First-principles data

fluorinated bixbyite In2O3(111), with 3.4 F per nm², ligand transfer F* + AlCl(CH3)2 → CH3* + AlFCl(CH3), which hands CH3 to a top In atom (originally bonded to 3 O and 3 F), 1.78 nm² cell / HSE06-D3(BJ)//r2SCAN+rVV10 (remark: r2SCAN+rVV10 missed its lab check on barriers; a higher saddle may lie on the way; the barrier may be largely the molecule's release from another site; the reagent may bind far more strongly at the surface's O) / activation barrier relative to the adsorbed state: 1.77 eV / overall energy barrier, desorption included (largest energy rise from any state to any later state): 3.11 eV
otherwise H-covered Ge(110), reaction AsH2* + H* → AsH* + H2(g) (elimination from an adsorbed fragment; the group's H leaves with the other site's H) at two bonded surface atoms (Ge-AsH2 and Ge-H), 1.36 nm² cell / r2SCAN+rVV10 (remark: not checked against measurements) / E_a: 1.73 eV / overall activation energy, largest rise from any state to a later one, with desorption included: 1.73 eV